Task: estimate the rev-vdW-DF2 result for the surface reaction Ti(NH3)F2_ads → TiF2_ads + NH3_ads at the N/Ti-terminated (100) surface of TiN.
Answer: Ti-N distance in the transition state (breaking bond) 2.61 Å, magnitude of the transition state's imaginary frequency (rigid slab) 168 cm-1, net Bader charge on the adsorbate in the transition state -0.04 e and zero-point correction to the forward barrier -0.03 eV

Q: What does rev-vdW-DF2 give for the reaction Ti(N(CH3)2)2* → Ti(N(CH3)2)* + N(CH3)2* on Si-terminated C54-TiSi2(111)?
A: The Ti-N distance in the transition state (breaking bond) is 2.84 Å, the magnitude of the transition state's imaginary frequency (rigid slab) is 49 cm-1, the net Bader charge on the adsorbate in the transition state is 0.23 e and the zero-point correction to the forward barrier is -0.04 eV.